r²SCAN predicts that cubic ZnSc2O4 (Fd-3m) has a B_0 of 165 GPa.

G0W0@HSE06 predicts that trigonal Ca9Sn3O2 (P-3m1) (start: HSE06) has a minimum direct energy gap E_g from HSE06-based G₀W₀ of 0.98 eV and a difference between the lowest direct and fundamental band gaps (E_dir − E_g) from G₀W₀ on top of HSE06 of 0.17 eV.

r2SCAN+rVV10 predicts that interstitial I in MgHg4Te5 (I-4m2) (remark: may include the filling of a band, with the framework broken) has an I–host binding energy for a single guest atom of -1.17 eV.

G0W0 with spin-orbit coupling predicts that cubic Mg2GeO4 (Fd-3m) has a theoretical band-gap energy of 6.62 eV. When Mg2GeO4 (spinel, Fd-3m) is measured, the optical gap is 5.1 eV (film, spectroscopic ellipsometry).